Simulation summary

At the r2SCAN meta-GGA level, Ti3WN6 in P-3 shows a total magnetic moment per atom of 0.00 Bohr magnetons per atom. At the r2SCAN meta-GGA level, AgO5TiV in P2_1/c, #14 shows a total magnetic moment per atom of 0.00 Bohr magnetons per atom. According to r2SCAN+rVV10, GeMnS3 in P6_3/mmc, #194 has a total magnetic moment per atom of 0.00 Bohr magnetons per atom. According to r2SCAN+U, AuCrTiMoO6 in Pmmm has a total magnetic moment per atom of 0.00 Bohr magnetons per atom. According to r2SCAN meta-GGA, Ca2GaN3Sn in C2/m, #12 has a total magnetic moment per atom of 0.00 Bohr magnetons per atom. At the r2SCAN+rVV10 level, Sc2SiTe5 in P4/mmm, #123 shows a total magnetic moment per atom of 0.00 Bohr magnetons per atom. At the r2SCAN+rVV10 level, GeIn2Te4 in P-3m1, #164 shows a total magnetic moment per atom of 0.00 Bohr magnetons per atom. At the r2SCAN+rVV10 level, F7GeSc in Imma, #74 shows a total magnetic moment per atom of 0.00 Bohr magnetons per atom. According to HSEsol, MgS4Tb2 in Fd-3m, #227 (remark: 4f moments left out) has a total magnetic moment per atom of 0.00 Bohr magnetons per atom. According to r2SCAN meta-GGA, B3Nb5 in I4/mcm, #140 has a total magnetic moment per atom of 0.00 Bohr magnetons per atom. According to r2SCAN meta-GGA, In2N4SrZr in P3_121, #152 has a total magnetic moment per atom of 0.00 Bohr magnetons per atom. At the r2SCAN meta-GGA level, Al2MgO6Ti in R-3, #148 shows a total magnetic moment per atom of 0.00 Bohr magnetons per atom.